Ca on Ga's site next to a vacancy of O in β-Ga2O3 (C2/m) (charge -1, on the O site with 3 Ga at 1.84 to 1.94 Å and the Ga site with 6 O at 1.94 to 2.07 Å) was studied in r2SCAN (remark: the vacancy's electrons may be shared out unevenly), where its average net Bader charge of 2 gallium atoms at a distance of 3.2 Å from the defect centre equals 1.99 e, its average net Bader charge of 2 oxygen atoms at a distance of 3.6 Å from the defect centre equals -1.30 e and its average net Bader charge of 2 oxygen atoms at a distance of 3.7 Å from the defect centre equals -1.31 e.